Simulation summary

Task: estimate the HSE06-D3(BJ)//r2SCAN+rVV10 with a CCSD(T) cluster correction result for the etch step (*Si)GeH3 + H2O(g) → *SiH + GeH3(OH)(g) (H2O breaking the last Ge-Si back bond) on Si(111), with one H on each top Si atom (1.15 nm² cell) (remark: r2SCAN+rVV10 missed its lab check on barriers).
Answer: ΔE‡ relative to the adsorbed reactants 2.05 eV, ΔETS vs. isolated reactants 1.94 eV, reverse barrier from the adsorbed products 1.74 eV and maximum energy increase from any state to any later state along the reaction path, counting desorption 2.05 eV